Computed values

At the r2SCAN+rVV10 with HSE06 band edges level, an interstitial H atom in Al4SnSe7 [Pc, No. 7] (in the growth that favours it most) shows an energy of defect formation with the Fermi level at the gap centre of 1.71 eV.

According to r2SCAN with HSE06 band edges, a Sn-for-In substitution in BaInGaF6 [P3m1, No. 156] (in the growth that favours it most) (remark: further charges may be stable) has an energy of defect formation with the Fermi level at the gap centre of 1.11 eV.

At the r2SCAN with HSE06 band edges level, an O interstitial in Na2HgO2 [I4/mmm, No. 139] (in the growth that favours it most) shows an energy of defect formation with the Fermi level at the gap centre of 2.15 eV.

According to r2SCAN with HSE06 band edges, a Tb-for-Sm substitution in Pb2SmAl3O8 [Pn-3m, No. 224] (in the growth that favours it most) (remark: further charges may be stable; The perfect crystal gains by a distortion that a defect or a carrier set off in another calculation, so it is probably unstable at 0 K, and these numbers are for the undistorted form) has an energy of defect formation with the Fermi level at the gap centre of 0.18 eV.

At the r2SCAN with HSE06 band edges level, Cu on Sn's site in stannite Cu2CdSnSe4 [I-42m] (in the growth that favours it most) (remark: further charges may be stable) shows an energy of defect formation with the Fermi level at the gap centre of 1.25 eV.

According to r2SCAN+rVV10 with HSE06 band edges, Ni on Sn's site in SnS2 [R-3m] (site 6c at 0 0 0.44, in the growth that favours it most) (remark: further charges may be stable) has an energy of defect formation with the Fermi level at the gap centre of 0.99 eV.

At the r2SCAN+rVV10 with HSE06 band edges level, a Br-for-Te substitution in Nb2SiTe4 [P21/c, No. 14] (site 4e at 0.12 0.73 0.88, in the growth that favours it most) shows an energy of defect formation with the Fermi level at the gap centre of 1.16 eV.

At the r2SCAN with HSE06 band edges level, Cl on O's site in Lu3Ga5O12 [Ia-3d] (in the growth that favours it most) shows an energy of defect formation with the Fermi level at the gap centre of 1.54 eV.

According to r2SCAN with HSE06 band edges, Cr on Ge's site in BeGeN2 [Pna21] (in equilibrium with the phases into which the crystal would decompose) has an energy of defect formation with the Fermi level at the gap centre of 1.13 eV.

According to r2SCAN with HSE06 band edges, an O vacancy in neodymium sulfate hydroxide [P21/c, No. 14] (site 4e at 0.3 0.67 0.44, in the growth that favours it most) has an energy of defect formation with the Fermi level at the gap centre of 0.56 eV.

According to r2SCAN+rVV10 with HSE06 band edges, Al on In's site in chalcopyrite InAlAs2 [I-42d] (in the growth that favours it most) has an energy of defect formation with the Fermi level at the gap centre of 0.08 eV.

At the r2SCAN with HSE06 band edges level, a C-for-As substitution in BeZnGe2As4 [I-4, No. 82] (in the growth that favours it most) shows an energy of defect formation with the Fermi level at the gap centre of 1.98 eV.

According to r2SCAN with HSE06 band edges, Sn on In's site in In3GaO6 [Ia-3] (in the growth that favours it most) (remark: further charges may be stable; Its formation energy is below zero at every Fermi level, so either the crystal takes up this defect in bulk, or a competing phase that would limit it isn't listed) has an energy of defect formation with the Fermi level at the gap centre of -1.60 eV.

According to r2SCAN+rVV10 with HSE06 band edges, a N-for-Si substitution in Al2SiTe [I-42d, No. 122] (in the growth that favours it most) (remark: further charges may be stable) has an energy of defect formation with the Fermi level at the gap centre of 2.35 eV.

According to r2SCAN with HSE06 band edges, a Ga-on-Al antisite in GaAl3N4 [P-43m, No. 215] (in the growth that favours it most) has an energy of defect formation with the Fermi level at the gap centre of 0.05 eV.

According to r2SCAN+rVV10 with HSE06 band edges, a Ho-for-Bi substitution in BiIn2GaS6 [P21/m, No. 11] (in the growth that favours it most) (remark: further charges may be stable) has an energy of defect formation with the Fermi level at the gap centre of 0.37 eV.